First-principles data

Compound & Space group & Theory & Result \\
\hline
In3Ga2AsSb4 & Cm & GGA-PBE & mean nearest-neighbour (NN) distance of gallium for a coordination number of 4 2.681 Å \\
In$_2$AlGaO$_6$ & No. 8 & GGA-PBEsol & mean nearest-neighbour (NN) distance of gallium for a coordination number of 4 1.883 Å; mean nearest-neighbour (NN) distance of aluminum for a coordination number of 4 1.923 Å \\
Ga$_3$AlO$_6$ & No. 8 & GGA-PBEsol & mean nearest-neighbour (NN) distance of gallium for a coordination number of 4 1.923 Å \\
In$_2$AlGaN$_4$ & No. 6 & GGA-PBE & mean nearest-neighbour (NN) distance of gallium for a coordination number of 4 2.014 Å; mean nearest-neighbour (NN) distance of aluminum for a coordination number of 4 1.958 Å \\
monoclinic AlGaO3 & C2/m & GGA-PBEsol & mean nearest-neighbour (NN) distance of gallium for a coordination number of 4 1.966 Å; mean nearest-neighbour (NN) distance of aluminum for a coordination number of 4 1.776 Å \\
Au$_3$InGa$_2$Sb$_2$ & No. 25 & GGA-PBE & mean nearest-neighbour (NN) distance of gallium for a coordination number of 4 2.665 Å \\
InAl$_4$GaN$_6$ & No. 6 & GGA-PBE & mean nearest-neighbour (NN) distance of gallium for a coordination number of 4 1.982 Å; mean nearest-neighbour (NN) distance of aluminum for a coordination number of 4 1.923 Å \\
Tl$_3$Al$_2$GaSe$_5$Te & No. 8 & r²SCAN+D3(BJ) & mean nearest-neighbour (NN) distance of gallium for a coordination number of 4 2.576 Å; mean nearest-neighbour (NN) distance of aluminum for a coordination number of 4 2.474 Å \\
In$_2$Al$_3$GaAs$_6$ & No. 5 & GGA-PBEsol & mean nearest-neighbour (NN) distance of gallium for a coordination number of 4 2.471 Å; mean nearest-neighbour (NN) distance of aluminum for a coordination number of 4 2.470 Å \\
AlIn$_3$Ga$_2$N$_6$ & No. 1 & GGA-PBE & mean nearest-neighbour (NN) distance of gallium for a coordination number of 4 1.980 Å \\
Al$_3$GaO$_6$ & No. 8 & GGA-PBE & mean nearest-neighbour (NN) distance of gallium for a coordination number of 4 1.979 Å; mean nearest-neighbour (NN) distance of aluminum for a coordination number of 4 1.830 Å \\
Al$_5$GaAs$_2$Sb$_4$ & No. 5 & DFT-LDA & mean nearest-neighbour (NN) distance of gallium for a coordination number of 4 2.551 Å; mean nearest-neighbour (NN) distance of aluminum for a coordination number of 4 2.579 Å \\
Al$_5$Ga$_3$N$_8$ & No. 8 & GGA-PBE & mean nearest-neighbour (NN) distance of gallium for a coordination number of 4 1.968 Å; mean nearest-neighbour (NN) distance of aluminum for a coordination number of 4 1.907 Å \\
In$_6$AlGaAs$_4$Sb$_4$ & No. 6 & GGA-PBE & mean nearest-neighbour (NN) distance of gallium for a coordination number of 4 2.659 Å; mean nearest-neighbour (NN) distance of aluminum for a coordination number of 4 2.655 Å \\
AlGaPAs & No. 26 & GGA-PBEsol & mean nearest-neighbour (NN) distance of gallium for a coordination number of 4 2.412 Å \\
Al$_3$GaPBi$_2$Sb & No. 8 & GGA-PBEsol & mean nearest-neighbour (NN) distance of gallium for a coordination number of 4 2.626 Å; mean nearest-neighbour (NN) distance of aluminum for a coordination number of 4 2.632 Å \\